Calculated properties

- TiN(111), with a full layer of O in the places of the next N, after adsorbing 19.4 F per nm², 0.93 nm² supercell: rev-vdW-DF2//r2SCAN+rVV10 (remark: a rebuilt layer, which a real surface needn't reach) Φ 7.37 eV, Δφ vs. the unmodified surface 1.56 eV
- NH3 overlayer on Mo(111), supercell area of 1.2 nm²: rev-vdW-DF2 (remark: at best metastable in rev-vdW-DF2) WF at 10.0 per nm² 2.39 eV, average QTAIM (Bader) charge per adsorbate at 10.0 nm⁻² -0.12 e
- pseudomorphic V/Ru(0001), 2 monolayers: r2SCAN+rVV10 WF 4.51 eV, shortest bond from the contact layer to a substrate Ru atom 2.54 Å, net Bader charge per atom of the first layer 0.47 e, magnitude of the Hirshfeld spin moment per top-layer atom 1.16 μB, top-layer d-band centroid relative to the Fermi energy 0.66 eV
- CH3O overlayer on Rh(211), supercell area of 1.07 nm²: rev-vdW-DF2 (remark: the surface itself rearranges; lies above a mixture of thinner and denser layers in rev-vdW-DF2) WF at 11.2 per nm² 3.69 eV, average QTAIM (Bader) charge per adsorbate at 11.2 nm⁻² -0.44 e